Simulation summary

alpha-quartz silica (space group P3<sub>2</sub>21, no. 154), complex of substitutional zirconium on the silicon site and potassium at an interstitial site (Zr<sub>Si</sub>–K<sub>i</sub>), charge state 0, total spin 1/2, approximate point group C1; r2SCAN on HSE06 geometries (remark: this charge is never the stable one); N↑ − N↓ summed over all K atoms 0.01 electrons; N↑ − N↓ summed over all O atoms 0.31 electrons; N↑ − N↓ summed over all Si atoms 0.02 electrons; N↑ − N↓ summed over all Zr atoms 0.65 electrons